DFT results

DFT-HSE06 gives a nitrogen substitutional on oxygen (next to 1 Ge, 1 Hf and 1 Si) in HfGeSi₂O₈ [Cmm2, #35] (substituted fraction x = 1/16) a unit cell dimension a of 6.108 Å, a length of lattice vector b of 6.307 Å, a unit-cell parameter c of 5.816 Å, an average nearest-neighbor distance at the 3-coordinate dopant site of 1.950 Å and a change in cell volume per atom of 0.491 %.

DFT-r2SCAN gives a tin substitutional on hafnium (6-fold site) in HfGeSiN₄ [Cm, #8] (substituted fraction x = 1/4) a unit cell dimension a of 10.17 Å, a length of lattice vector b of 5.892 Å, a unit-cell parameter c of 6.014 Å, an average nearest-neighbor distance at the 6-coordinate dopant site of 2.128 Å and a change in cell volume per atom of -2.702 %.

DFT-r2SCAN gives a phosphorus substitutional on germanium (site 2 of 5) in Ge₇C [Pmm2, #25] (14.3% P doping) a unit cell dimension a of 3.887 Å, a length of lattice vector b of 7.738 Å, a unit-cell parameter c of 5.130 Å, an avg. dopant–NN distance of 1.834 Å and a change in cell volume per atom of -2.298 %.

DFT-PBEsol gives CrMn₂Ni [Fm3̄m, #225] (remark: doubtful) a unit cell dimension a of 5.646 Å.

DFT-r2SCAN predicts that Ta substituting for Y in Y2Pt3Cu [P63/mmc] (1 in 12) has a unit cell dimension a of 5.475 Å, a unit-cell parameter c of 8.286 Å, an average nearest-neighbor distance at the 16-coordinate dopant site of 3.145 Å and a change in cell volume per atom of -0.801 %.

DFT-r2SCAN gives Mn₃PtNi₄ [Cmmm, #65] a unit cell dimension a of 5.389 Å, a length of lattice vector b of 10.78 Å and a unit-cell parameter c of 3.423 Å.

DFT-r2SCAN predicts that a tin substitutional on gallium (next to 8 Ga and 4 Mg) in MgGa₆Al [P4/mmm, #123] (8.33% Sn doping) has a unit cell dimension a of 4.207 Å, a unit-cell parameter c of 8.231 Å, an average nearest-neighbor distance at the 12-coordinate dopant site of 3.055 Å and a change in cell volume per atom of 4.010 %.

DFT-HSE06 predicts that Ca₆SeTe₅ [C2/m, #12] has a unit cell dimension a of 7.730 Å, a length of lattice vector b of 13.38 Å, a unit-cell parameter c of 7.724 Å, a calculated density of 4.222 g/cm³, an avg. NN distance rNN of 3.097 Å and a conventional unit cell angle β of 109.5 deg.

DFT-r2SCAN gives Hg₅SeTe₄ [I4̄, #82] a unit cell dimension a of 10.26 Å and a unit-cell parameter c of 6.504 Å.

DFT-r2SCAN gives SrHfSb₂ [R3̄m, #166] a unit cell dimension a of 4.288 Å, a unit-cell parameter c of 22.67 Å, a calculated density of 7.033 g/cm³, an avg. NN distance rNN of 3.034 Å and an avg. distance from Sr to its 6 NNs of 3.300 Å.

DFT-r2SCAN predicts that Zr₄CuC₂N [R3̄m, #166] has a unit cell dimension a of 3.318 Å, a unit-cell parameter c of 35.75 Å, a calculated density of 6.820 g/cm³, an avg. NN distance rNN of 2.373 Å and a separation of the closest pair of atoms of 2.299 Å.

DFT-r2SCAN predicts that In substituting for Cd in K2CdAsH [P21/m] (1 in 8) has a unit cell dimension a of 7.297 Å, a length of lattice vector b of 4.618 Å, a unit-cell parameter c of 8.027 Å, an avg. dopant–NN distance of 2.009 Å and a change in cell volume per atom of 1.105 %.

DFT-r2SCAN gives a tin substitutional on aluminum in Sr₃ZrAl₂O₉ [P3̄m1, #164] (substituted fraction x = 1/4) a unit cell dimension a of 5.587 Å, a unit-cell parameter c of 6.878 Å, an average nearest-neighbor distance at the 6-coordinate dopant site of 2.029 Å and a change in cell volume per atom of 3.478 %.

r2SCAN+D3(BJ) predicts that a chlorine substitutional on selenium (3-fold site) in laitakarite (Bi₄Se₃) (substituted fraction x = 1/12) has a unit cell dimension a of 4.312 Å, a unit-cell parameter c of 40.15 Å, an average nearest-neighbor distance at the 3-coordinate dopant site of 2.940 Å and a change in cell volume per atom of 0.636 %.

DFT-PBEsol predicts that Sb2CuCS2 [Cm] has a unit cell dimension a of 6.234 Å, a length of lattice vector b of 3.603 Å, a unit-cell parameter c of 9.782 Å, a calculated density of 5.792 g/cm³, an avg. NN distance rNN of 2.340 Å and an avg. distance from Cu to its 4 NNs of 2.236 Å.

DFT-r2SCAN predicts that MgCdTe₂ [Pmc2₁, #26] has a unit cell dimension a of 4.608 Å, a length of lattice vector b of 7.959 Å and a unit-cell parameter c of 7.531 Å.

DFT-HSE06 predicts that Na2ZnSnSSe3 [Cm] has a unit cell dimension a of 7.643 Å, a length of lattice vector b of 8.014 Å, a unit-cell parameter c of 6.960 Å, a calculated density of 4.059 g/cm³, an avg. NN distance rNN of 2.565 Å and an avg. distance from Sn to its 4 NNs of 2.504 Å.

DFT-r2SCAN gives CaTi2Ir2 [I4/mmm] a unit cell dimension a of 4.227 Å and a unit-cell parameter c of 10.85 Å.

DFT-PBEsol predicts that RhCo₂Al₃ [P4/mmm, #123] has a unit cell dimension a of 2.883 Å and a unit-cell parameter c of 8.596 Å.

DFT-r2SCAN gives BaIr [P6₃/mmc, #194] a unit cell dimension a of 4.390 Å and a unit-cell parameter c of 18.11 Å.

DFT-r2SCAN predicts that Hf4Zn [Fmmm] has a unit cell dimension a of 4.530 Å, a length of lattice vector b of 4.555 Å, a unit-cell parameter c of 20.02 Å, a calculated density of 12.53 g/cm³, an avg. NN distance rNN of 2.958 Å and an avg. distance from Hf to its 12 NNs of 3.117 Å.

DFT-r2SCAN predicts that a phosphorus substitutional on tellurium in La₂TeH₄ [R3̄m, #166] (14.3% P doping) has a unit cell dimension a of 4.103 Å, an average nearest-neighbor distance at the 14-coordinate dopant site of 3.291 Å and a change in cell volume per atom of -1.231 %.

DFT-r2SCAN gives strontium hafnate [R3̄c, #167] a unit cell dimension a of 5.801 Å and a unit-cell parameter c of 14.10 Å.

DFT-r2SCAN predicts that a selenium substitutional on arsenic in AgAsS [Pnma, #62] (substituted fraction x = 1/8) has a unit cell dimension a of 11.93 Å, a length of lattice vector b of 4.036 Å, a unit-cell parameter c of 5.912 Å, an avg. dopant–NN distance of 2.225 Å and a change in cell volume per atom of 1.211 %.